We ran HSE06 on Hg2BO3 (P-1, #2) and found that its computed minimum direct band gap is 3.51 eV.
We ran r²SCAN+D4 on platinum(II) iodide (PtI2) (Pnma, #62) and found that its computed minimum direct band gap is 1.33 eV.
When Tl3BS3 (P21/m, #11) is calculated with HSE06, the computed minimum direct band gap is 1.83 eV.
We ran HSE06 on RbAc2CuSeS3 (Cmcm, #63) and found that its computed minimum direct band gap is 2.45 eV.
We ran HSE06 on CsRa2LuS4 (Cmmm) and found that its computed minimum direct band gap is 3.01 eV.
When Sr2GeO4 (I4/mmm) is calculated with HSE06, the computed minimum direct band gap is 5.07 eV, the crystallographic density Dx is 5.72 g cm⁻³ and the energy relative to the most stable decomposition products is 91 meV atom⁻¹.
When SnWO4 (P2/c) is calculated with HSE06, the computed minimum direct band gap is 3.16 eV. As measured, SnWO4 (β, P213) has an optical gap of 2.91 eV (powder, microcubes).
When Mn3As2 (P42/nmc, #137) is calculated with r²SCAN+rVV10, the computed minimum direct band gap is 0.73 eV.
We ran HSE06 on Na2ZnH4 (I4/mmm, #139) and found that its computed minimum direct band gap is 4.22 eV.
We ran HSE06 on CuBr-IV (P4/nmm) and found that its computed minimum direct band gap is 2.52 eV. When CuBr (zincblende, F-43m) is measured, the band gap is 3.0 eV (direct, approximate).
When HI (P42/n) is calculated with r²SCAN+rVV10, the computed minimum direct band gap is 4.28 eV.
When CaMgGe (P4/nmm, #129) is calculated with HSE06, the computed minimum direct band gap is 0.54 eV.